Simulation summary

ZnSiN2 (P3m1), +1% biaxial strain in the (0001) plane by PBEsol+U => average electron effective mass 0.26 mₑ
VGa2 (P6/mmm) by PET-OMat-S (machine-learned potential) (remark: without LO-TO splitting) => highest optical phonon frequency at Γ 224 1/cm
zinc blende BP, +0.75% biaxial strain in the (110) plane by DFT-PBEsol => density 2.966 g/cm³, average nearest-neighbour interatomic distance 1.962 Å, d_min(P–first shell) 1.962 Å, maximum first-shell bond length around phosphorus 1.970 Å, out-of-plane strain normal to (110) -0.191 %; vs experiment: unstrained BP (cubic, F-43m): density = 2.97 g/cm³ (theoretical density)
ordered Cd0.5Hg0.5Se (P3m1) by DFT-PBEsol => minimum optical phonon frequency ω_min at the Γ point (imaginary modes negative) 24.76 1/cm